Compound	Symmetry	System	Theory	Result	experimental value
monoclinic lithium orthoniobate	C2/m, #12	-	HISS	theoretical bandgap energy 4.87 eV	-
orthorhombic gallium(III) sulfide	Imm2, #44	-	HSE06	theoretical bandgap energy 2.64 eV	Ga2S3 (Cc): band gap = 2.8 eV
AlInGa4PAs5	Pmm2, orthorhombic	-	PBEsol	bulk modulus B 69 GPa	-
monoclinic CoAlSi	P2$_{1}$/m, #11	external pressure of 9 GPa	PBEsol	softest optical mode frequency at q = 0 (negative if unstable) 183.8 1/cm	-